Calculated properties

| formula | system | functional | remark | κ_lat at room temperature with the defects modeled as pure mass disorder [W m-1 K-1] |
|---|---|---|---|---|
| 4H-silicon carbide | Er-on-Si substitution (ErSi), 4H structure, k site of the Si sublattice, defect charge +1, 2 unpaired spins, 1E20 defects/cm3, scattering by free electrons and holes omitted, mean over crystal directions | r2SCAN + T-matrix and Boltzmann transport | this method missed its lab check on dopants that give free carriers; leaves out scattering by the defect's spin or reorientation; rough, as its electronic state depends on the k-points; sensitive to a small gap between the defect's levels | 147 |
| B4 zinc oxide | Br-on-O substitution (BrO), +1 charge state, 1 × 10²⁰ defects per cm³, excluding scattering by free carriers, isotropic average | HSE06 (partly with r2SCAN force constants) + T-matrix and Boltzmann transport | the same calculation in r2SCAN missed its lab check on dopants that give free carriers | 46.3 |